Calculated properties

formula & symmetry & system & theory & cell length a [Å] & unit cell dimension b [Å] & unit-cell edge length c [Å] & average distance from the dopant site to its 4 nearest neighbors [Å] & volumetric strain based on volume per atom [%] \\
\hline
Ge2Si & Pmm2, #25 & Si-site Al (AlSi) (site 1 of 4), site fraction 1/16 & r²SCAN & 3.958 & 3.948 & 16.83 & 2.459 & 0.470 \\